Computed values

formula	theory	result
PtGe on Si(001)	r2SCAN with HSE06 band edges	n-type Schottky barrier 0.551 eV; p-type Schottky barrier 0.568 eV
TiAl(101) bonded to AlF3(11−20)	r2SCAN+rVV10	interfacial separation 1.65 angstrom